Compound & Symmetry & Case & Method & XPS binding energy referenced to E_F [eV] & XPS chemical shift [eV] & Initial-state term of the binding energy shift ΔE_B [eV] & BE shift due to core-hole screening [eV] \\
\hline
orthorhombic Ge₅Y₃ & - & Ge 3d level, reference: germanium, in space group 227 & r2SCAN meta-GGA & 28.78 & -0.58 & -0.26 & -0.33 \\
HfNiGe & Pnma & Ge 3d core level, reference: germanium, in space group 227 & r2SCAN meta-GGA & 28.43 & -0.93 & -0.77 & -0.16 \\